- potassium iron arsenide KFe2As2 (space group I4/mmm, #139): DFT-PBE a-axis lattice constant 3.735 Å, cell length c 14.23 Å, ρ 5.028 g/cm³, mean distance to the closest neighbouring atom 2.552 Å, shortest nearest-neighbor distance 2.339 Å; vs experiment: a = 3.842, c = 13.861 Å (ThCr2Si2 type, X-ray diffraction)
- ordered Cu3Sn0.5Si0.5 (space group Pmm2, #25): DFT-PBE a-axis lattice constant 4.202 Å, b 5.548 Å, cell length c 4.603 Å, ρ 8.173 g/cm³, mean distance to the closest neighbouring atom 2.569 Å, average distance from Si to its 12 nearest neighbors 2.621 Å
- Au (space group Im-3m): DFT-PBEsol a-axis lattice constant 3.239 Å, ρ 19.25 g/cm³, mean distance to the closest neighbouring atom 2.805 Å, shortest nearest-neighbor distance 2.805 Å; vs experiment: Au (Fm-3m): density 19.3 g/cm³ (pure)
- Ge2As2Te5 (space group P-3m1, #164), point defect Bi_{Te} (next to 6 Ge), 20% Bi: rev-vdW-DF2 a-axis lattice constant 4.112 Å, average bond length at the dopant site (6 nearest neighbors) 2.979 Å, change in average atomic volume -1.440 %
- InSbSTe2 (space group R3m, #160): PBE+D3(BJ) a-axis lattice constant 4.192 Å, cell length c 27.66 Å
- ordered Mg0.5Zn0.5O (space group Cm, #8), point defect Sn_{Zn} (site 2 of 3), 1 in 6: DFT-PBEsol a-axis lattice constant 17.13 Å, b 3.278 Å, cell length c 5.259 Å, average bond length at the dopant site (4 nearest neighbors) 2.227 Å, change in average atomic volume 3.988 %
- InTiF4 (space group P-43m): DFT-PBEsol a-axis lattice constant 5.091 Å
- indium gallium telluride In2GaTe3 (space group P-3m1, #164), point defect Si_{Ga}, 1 in 4: DFT-PBE a-axis lattice constant 4.378 Å, cell length c 10.59 Å, average bond length at the dopant site (6 nearest neighbors) 2.939 Å, change in average atomic volume -0.865 %